{"formula": "TiCpCl2 adsorbed on Al-terminated γ-TiAl(110)", "xc": "rev-vdW-DF2", "nearest surface Al distance from adsorbate Ti [angstrom]": 2.97, "nearest-neighbour distance from adsorbate Ti to surface Ti [angstrom]": 2.98, "nearest surface Al distance from adsorbate Cl [angstrom]": 2.30, "longest Ti–C bond in the adsorbed species [angstrom]": 2.42, "maximum C-C bond length within the adsorbate [angstrom]": 1.42, "Ti–Cl bond length in the adsorbate [angstrom]": 2.53}
{"formula": "bare TiN(100)", "case": "intact adsorbed Mo(CO)6, coverage 0.86 per nm²", "xc": "r²SCAN on r²SCAN+rVV10 geometries", "electron work function (EWF) with adsorbate [eV]": 3.83}
{"formula": "gas-phase dissociation AlCl(NHtBu)⁻ → AlCl + NHtBu⁻", "xc": "ωB97M-V//ωB97X-D3(BJ)", "remark": "not checked against measurements", "0 K dissociation energy [eV]": 3.12}
{"formula": "bixbyite indium oxide", "sg": "Ia-3, cubic", "case": "copper-for-indium substitution (Cu_In), on the In site with 6 O neighbours at a mean 2.18 Å, net spin 3 μB at charge +1 and 2 μB at charge 0", "xc": "HISS", "remark": "the spin is unsure; the carrier changes its orbital on the way; from an extrapolated curve; such barriers missed their lab check, and real ones can be far lower", "height of the crossing point above the initial-state minimum in the configuration coordinate diagram, electron capture at q = +1 [eV]": 0.63}
{"formula": "sapphire (alumina)", "case": "carbon-for-aluminum substitution (C_Al), charge 0, spin 1/2, about C3 symmetry, nucleus: O with 3 Al at 1.76 to 1.86 Å, 2.63 Å from the atom with the most spin, mean of 3 alike", "xc": "r²SCAN on HSE06 geometries", "¹⁷O quadrupole coupling constant [MHz]": 3.23, "Voronoi spin population of the atom [electrons]": 0.014}
{"formula": "Cl_O defect in a-In-Ga-Zn-O with a cation ratio of In:Ga:Zn = 2:2:1", "case": "at an O site originally bonded to In at 2.12 Å, Zn at 2.13 Å, In at 2.19 Å, In at 2.25 Å", "xc": "HSE06 (relaxed in HSE06)", "remark": "a learned potential made the glass; not checked against measurements; one site in one model; includes a lasting rearrangement of the glass", "E_CBM - E(+1/-1) [eV]": -1.04}
{"formula": "the reaction SiCl3N(C(CH3)(NCH3))(CH3)* → SiCl2N(C(CH3)(NCH3))(CH3)* + Cl* on Ni/Si-terminated NiSi(111)", "xc": "harmonic transition-state theory on rev-vdW-DF2", "remark": "this method missed its lab check on barriers", "log10 of the reverse rate coefficient in s⁻¹ per surface site at 300 °C, for unit coverages of the reacting species": -9.3, "log10 of the probability of reaction per surface impingement from the gas at 300 °C": -3.5}
{"formula": "α-quartz SiO2(0001) with 9.7 F per nm²", "case": "etch step (*O)2SiF2 + ClF3(g) → (*O)SiF3 + *OClF2 (ClF3 breaking the Si-O back bond), 1.44 nm² cell", "xc": "HSE06-D3(BJ)//r²SCAN+rVV10", "remark": "r2SCAN+rVV10 missed its lab check on barriers; a lower path may exist; other bonds change too", "backward reaction barrier [eV]": 0.69}
{"formula": "bare Ru(0001) surface", "case": "reaction RuCp2 → C10H9Ru* + H* (by C-H scission; RuCp2 = bis(cyclopentadienyl)ruthenium) at a full inhibitor layer of aniline (bound by aniline → C6H6N* + ½ H2; 1.9 per nm²), 1.57 nm² cell", "xc": "rev-vdW-DF2//r²SCAN+rVV10", "remark": "not checked against measurements", "transition-state energy relative to the separated reactants [eV]": -0.23, "reaction barrier from the adsorbed state [eV]": 0.53, "E_TS(inhibited) − E_TS(uninhibited), each at its best site [eV]": 1.49, "ΔE_r for forming the adsorbed products from the non-interacting reactants [eV]": -0.97}
{"formula": "HF adsorbed on W(110)", "xc": "detailed balance with unit sticking on r²SCAN+rVV10//rev-vdW-DF2", "remark": "the same calculation in rev-vdW-DF2 missed its lab check on binding energies", "log10(k_d/s⁻¹) for desorption at 200 °C": 9.9, "log10(k_d/s⁻¹) for desorption at 300 °C": 10.6, "log10(k_d/s⁻¹) for desorption at 400 °C": 11.0}
{"formula": "the gas-phase dissociative ionization e⁻ + Se(SiMe3) → Se⁺ + SiMe3 + 2 e⁻", "xc": "PBE0-D3(BJ)//ωB97X-D3(BJ)", "remark": "not checked against measurements", "thermodynamic threshold energy at 0 K [eV]": 13.17}
{"formula": "Ir(Me-amd)(CO)2 adsorbed on Ir(111)", "case": "Me-amd: N,N'-dimethylacetamidinate", "xc": "detailed balance with unit sticking on optB88-vdW//rev-vdW-DF2", "remark": "the same calculation in rev-vdW-DF2 missed its lab check on binding energies", "log10(k_d/s⁻¹) for desorption at 200 °C": -16.3, "log10(k_d/s⁻¹) for desorption at 300 °C": -10.2, "log10(k_d/s⁻¹) for desorption at 400 °C": -6.0}
{"formula": "the gas-phase dissociative electron attachment e⁻ + GaCl2 → GaCl⁻ + Cl", "xc": "ωB97M-V//ωB97X-D3(BJ)", "remark": "not checked against measurements", "thermodynamic threshold energy at 0 K [eV]": 1.81}
{"formula": "Mn solute at the Cu(111)∥bcc-Ta(110) CSL interface", "case": "substituting on the most open Cu site, one solute atom per 0.78 nm², matched at 14:10 surface cells, rotated by 10.2°, Ta strained by 3.1% and -2.7%", "xc": "DFT-r2SCAN", "remark": "not checked against measurements; an idealized interface, with no sites tried inside the Ta", "energy of the segregated solute minus that of the solute on a substitutional site in bulk Cu [eV]": -0.10}
{"formula": "single In impurity atom in low-density glassy SiO2", "case": "mean over cells' lowest sites", "xc": "r²SCAN+rVV10 on r²SCAN geometries", "remark": "not checked against measurements; the glass is a bond-switching model", "E(+1/0) - E_VBM [eV]": 4.79}
{"formula": "Si-terminated fluorite CoSi2(111) / C11b WSi2(110) junction", "case": "listed from the bottom up, matched at 4:3 surface cells, strained by up to 2.3%, close-packed rows parallel", "xc": "r²SCAN + Landauer transport", "remark": "this method missed its lab check on sharp joins of pure metals; an idealized interface; sensitive to the cell, as the crystal has few channels", "area-specific resistance [fΩ m²]": 12.9, "average electron reflection probability R from the lower CoSi2 side [%]": 92.8, "R̄ for electrons incident from the upper WSi2 [%]": 57.2, "Landauer conductance per unit cross-sectional area [×10¹⁵ S/m²]": 0.05830}
{"formula": "wurtzite aluminum nitride", "case": "oxygen-boron pair (O_N–B_Al), charge +1, Cs symmetry", "xc": "PBEsol at r²SCAN's lattice", "interatomic distance d_B–N from the defect B, averaged over 3 adjacent N atoms [angstrom]": 1.529, "interatomic distance d_O–Al from the defect O, averaged over 3 adjacent Al atoms [angstrom]": 1.841}
{"formula": "the gas-phase ligand exchange TiI4 + SiH2Cl2 → TiHI3 + SiHCl2I", "xc": "transition-state theory with Eckart tunneling on PBE0-D3(BJ)//ωB97X-D3(BJ)", "remark": "not checked against measurements", "common logarithm of the high-pressure limiting rate coefficient in cm³ molecule⁻¹ s⁻¹ at 100 °C": -28.1, "common logarithm of the high-pressure limiting rate coefficient in cm³ molecule⁻¹ s⁻¹ at 200 °C": -25.3, "common logarithm of the high-pressure limiting rate coefficient in cm³ molecule⁻¹ s⁻¹ at 300 °C": -23.4, "common logarithm of the high-pressure limiting rate coefficient in cm³ molecule⁻¹ s⁻¹ at 400 °C": -22.1}
{"formula": "one Mo atom adsorbed on 2% biaxially tensile-strained free-standing monolayer h-BN with a single B vacancy", "case": "where it lands", "xc": "r²SCAN+rVV10", "Bader charge of Mo [e]": 1.43, "Hirshfeld moment on Mo [Bohr magnetons]": 2.56, "total magnetic moment [Bohr magnetons]": 3, "shortest Mo–N distance d_min [angstrom]": 1.94}
{"formula": "unimolecular decomposition InS⁻ → In⁻ + S in vacuum", "xc": "ωB97M-V//ωB97X-D3(BJ)", "remark": "not checked against measurements; an atom's spin-orbit lowering may be too small", "0 K dissociation energy [eV]": 5.42}
{"formula": "clean monoclinic HfO2(001) surface", "case": "etch step NF3(g) → F (on 2 Hf) + NF2 (on 1 Hf) (NF3 breaking its N-F bond), 1.06 nm² cell", "xc": "r²SCAN+rVV10", "remark": "the surface is metastable, as it has a lower form", "zero-point vibrational energy correction to the barrier from the adsorbed state [eV]": -0.03, "ZPE(TS) − ZPE(separated reactants) [eV]": -0.01, "zero-point energy correction to the pre-reaction adsorption energy [eV]": 0.02, "change in zero-point energy from the separated reactants to the product [eV]": -0.01}
{"formula": "zinc-blende InAs", "sg": "F-43m", "case": "Mg on In's site, charge -1", "xc": "DFT-r2SCAN", "distance between Mg and its 4 nearest As neighbours [angstrom]": 2.60}
{"formula": "InGaZnO4 (amorphous)", "case": "Zn atom (neighbours O at 1.88, 1.95 and 2.01 Å; nearest metal In at 2.99 Å; 1.8 Å from the defect) at an O vacancy (charge +1; the missing O was bonded to 3 In and 1 Zn; nearest metals Zn at 1.8 Å, In at 2.0 Å, In at 2.3 Å, In at 2.5 Å and Ga at 3.6 Å)", "xc": "LAK on r²SCAN geometries", "remark": "a learned potential made the glass; this form is never the stable one in HSE06", "integrated s spin density within the atom's PAW sphere [electrons]": 0.034, "α minus β p-electron population in the atom's PAW sphere [electrons]": 0.038, "atomic d spin population ρ_d within the PAW radius [electrons]": 0.006}
{"formula": "Al-terminated CsCl-type RuAl(100) with 7.7 O atoms per nm², deposited at random and annealed", "case": "mean of 2 samples, 142 Å² surface cell", "xc": "PBEsol + Boltzmann transport", "remark": "the same calculation in r2SCAN missed its lab check on pure metals; a wider cell would probably scatter more", "1 - p (0 for a specular surface)": 0.541, "(ρ_film − ρ_0)·t/2 for a thick film with two identical surfaces [μΩ cm nm]": 4.58}
{"formula": "thermal ALD of RuSi on Ru/Si-terminated CsCl-type RuSi(110) from Ru(C6H6)(chd), then Si3H8", "case": "doses: 10 Pa for 2 s then 100 Pa for 10 s, with 5 s purges, chd: 1,3-cyclohexadiene", "xc": "a mean-field microkinetic model on rev-vdW-DF2 (worse than guessing on published processes)", "remark": "this model missed its lab check; growth from the precursor alone may be false; the model has no sink for the precursor's carbon, so any that stays limits growth; no growth of RuSi, with solid C favoured; that may be false, as this functional puts deposition too far uphill", "net Ru gain per ALD cycle at a substrate temperature of 300 °C [atoms/nm²]": 0.00, "net Si gain per ALD cycle at a substrate temperature of 300 °C [atoms/nm²]": 0.00}
{"formula": "2H-molybdenum disulfide", "sg": "P63/mmc, hexagonal", "case": "hydrogen-oxygen pair (H_i–O_S), 2H polytype, at the measured lattice, charge +1, atom: S with 3 Mo at 2.39 to 2.41 Å, 4.2 Å from the defect", "xc": "r²SCAN ΔSCF", "remark": "such values missed their lab check, which had only other elements", "S 2p core-level shift relative to the perfect crystal [eV]": 0.43, "S 2p BE shift due to initial-state effects, relative to the perfect lattice [eV]": 0.43, "final-state relaxation contribution to the S 2p BE shift from the perfect-lattice value [eV]": 0.00}
{"formula": "tetragonal intermetallic ScAg2", "sg": "I4/mmm, tetragonal", "xc": "DFT-r2SCAN", "lattice parameter along the a axis [angstrom]": 3.533, "unit-cell edge length c [angstrom]": 8.917, "measured": "a = 3.519, c = 8.992 Å (MoSi2 type)"}
{"formula": "Mo_W point defect in suspended monolayer 2H-WTe2", "xc": "rev-vdW-DF2", "remark": "not checked against measurements", "E_form (neutral) relative to body-centered cubic Mo and W [eV]": -0.60}
{"formula": "sublimation Ga2(C2H6NO)2(Me)4(s) → Ga2(C2H6NO)2(Me)4(g) (C2H6NO has SMILES CN(C)[O-])", "case": "molecular crystal, space group P21/c, 2 formula units per primitive cell", "xc": "rev-vdW-DF2", "remark": "this method missed its lab check on differences between like compounds; probably too high, as the crystal has no thermal expansion or disorder", "entropy of sublimation at 298 K and 1 bar [J/(mol K)]": 229}
{"formula": "amorphous InGaO_x (In/Ga = 2/1)", "case": "O atom (bonded to 2 In and 1 Ga; 3.19 Å from the defect) at an O vacancy holding one H (charge -1; as H on metal; the missing O was bonded to 2 In and 1 Ga; nearest metals In at 1.4 Å, In at 1.9 Å, Ga at 2.2 Å, In at 3.4 Å and In at 3.4 Å)", "xc": "HSE06 on r²SCAN geometries", "remark": "such values missed their lab check; a learned potential made the glass; metals trap two of the electrons, and in HSE06 such forms are almost never as stable as charge +1", "¹⁷O quadrupole coupling C_Q (eQV_zz/h) [MHz]": 4.11}
{"formula": "Ca-Hf co-doped wurtzite AlN with 8.33% Ca and 8.33% Hf on the cation sites", "case": "(0001) film at -1% biaxial strain, one quasi-random Al40Ca4Hf4N48 cell, single domain", "xc": "DFT-r2SCAN", "remark": "not checked against measurements", "elastic stiffness C11 [GPa]": 343, "elastic stiffness C12 [GPa]": 147, "elastic stiffness C13 [GPa]": 118, "elastic stiffness C33 [GPa]": 314, "elastic stiffness C44 [GPa]": 96}
{"formula": "clean Si(001) 2×1", "case": "reaction Si2H6(g) → Si2H5* + H* (dissociative adsorption) at facing atoms of two dimer rows (bare Si and bare Si), 2.36 nm² cell", "xc": "r²SCAN+rVV10", "remark": "a state with two lone dangling bonds may have a lower, spin-polarized form", "Si-Si internuclear distance across the new bond in the optimized product structure [angstrom]": 2.34, "interatomic distance of the newly created H-Si bond in the reaction product [angstrom]": 1.49}